Computed values

At the ωB97M-V//r2SCAN+rVV10 level, the reaction O-H* + O-HfCl3* → (O)2HfCl2* + HCl (later ligand exchange; following O-H* + HfCl4 → O-HfCl3* + HCl; the grafted Hf is bonded to one O and one OH of the surface) on amorphous HfO2 with 6.7 OH/nm² (1.19 nm² cell) (remark: not checked against measurements; may be largely strain; one patch of a glass that a learned potential made) shows a reaction energy to the separated products of 1.19 eV, a reaction energy with products still adsorbed of 0.80 eV and an E_des of the gaseous product of 0.39 eV. According to r2SCAN+rVV10//rev-vdW-DF2, the reaction CHC(O)CCO* → CHC(C)O* + CO* on Ir(100) (remark: not checked against measurements) has an energy change of the surface reaction, each species adsorbed on its own of -0.94 eV. According to rev-vdW-DF2, the splitting of surface-bound CH3CCH2 into surface-bound CH3CCH and one hydrogen adatom on the silicon/titanium-terminated (131) face of C54 TiSi2 (a-axis shortest, c-axis longest) (remark: not checked against measurements) has an energy change of the surface reaction, each species adsorbed on its own of -0.07 eV. At the r2SCAN+rVV10 level, the etch step (*Ge)SiHCl2 + H(g) → *Ge• + SiH2Cl2(g) (H• breaking the last Si-Ge back bond, from the Si side) on Ge(111) with one H on each top Ge atom (1.25 nm² cell) (remark: not checked against measurements; its electronic state is in doubt) shows a ΔEr from isolated reactants to desorbed products of -1.04 eV, an energy of the adsorbed products relative to the separated reactants, before desorption of -1.28 eV and a desorption energy (E_des) of the gas-phase product of 0.23 eV. At the r2SCAN+rVV10 level, the reaction H* + H* → H2(g) (recombinative desorption) at two bonded surface atoms (Ga-H and As-H) on otherwise adsorbate-free In0.5Ga0.5As(110) surface (1.46 nm² cell) (remark: not checked against measurements; one random arrangement of the alloy) shows a reaction energy to the separated products of 0.08 eV, a reaction energy with products still adsorbed of 0.00 eV and an E_des of the gaseous product of 0.07 eV. According to rev-vdW-DF2//r2SCAN+rVV10, the etch step (*Si)2(*SiH)Si• + SF4(g) → (*Si)2(*SiH)SiF + SF3(g) (the dangling bond taking F from SF4) on H-terminated Si(100)-(2×1) (one H per dimer atom) (1.18 nm² cell) (remark: not checked against measurements; a structure isn't fully relaxed) has a relative energy of the separated products (separated reactants = 0) of -1.73 eV and a desorption energy of the gas-phase product of 0.31 eV. According to r2SCAN+rVV10//rev-vdW-DF2, the step SiH4* + F* → SiH3* + HF* on Ru(0001) with a preadsorbed F coverage of 11.8 nm⁻² (1.02 nm² cell) (remark: not checked against measurements; an adsorbed state may be short-lived) has an energy change of the surface reaction, each species adsorbed on its own of -1.06 eV. At the rev-vdW-DF2 on r2SCAN+rVV10 geometries level, the reaction Al-O + H2 → Al-H + H-O of one molecule with one Al-O bond in amorphous Al3O3N (at one 1.78 Å bond picked for a low product, with the attacked Al bonded to 4 O and 1 N, and the leaving O to 3 Al at angles of 131° and 134° to the bond) (remark: the same calculation in r2SCAN+rVV10 missed its lab check on reaction energies; a learned potential made the glass; other bonds change too; the search is unsure in glasses with a metal; the attacked bond doesn't fully break) shows an energy change on reaction, starting from the free gas and the gas-free glass (negative when favoured) of 0.43 eV. According to rev-vdW-DF2, the surface reaction AlH3Br* + ZrBr3* → ZrHBr3* + AlH2Br* on Al-terminated D0_23-ZrAl3(110) (remark: this method puts whole depositions too far uphill) has an energy change of the surface reaction, each species adsorbed on its own of -0.79 eV. At the rev-vdW-DF2 level, the bond scission of adsorbed CoH(PF3)3 that gives Co(PF3)3* and H* on cobalt (0001) (remark: this method puts whole depositions too far uphill; a bond is so stretched that an adsorbate may be little more than its pieces; a ligand is bound by another atom than usual) shows an energy change of the surface reaction, each species adsorbed on its own of -0.24 eV. At the RPBE//rev-vdW-DF2 level, N2H4* + Br* → NH2NH* + HBr* on the Mo/N-terminated β-Mo2N(001) surface (remark: not checked against measurements) shows an energy change of the surface reaction, each species adsorbed on its own of 1.46 eV. According to HSE06-D3(BJ)//r2SCAN+rVV10, the etch step (*NH)SiF(CH3)2 + HCl(g) → *NH2 + SiClF(CH3)2(g) (HCl breaking the last Si-N back bond) on α-cristobalite SiO2(101) surface with 4.9 single silanols/nm² (1.63 nm² cell) (remark: not checked against measurements) has a relative energy of the separated products (separated reactants = 0) of -0.02 eV, a reaction energy ΔEr (free reactants to adsorbed products, desorption excluded) of -0.54 eV and a desorption energy of the gas-phase product of 0.52 eV.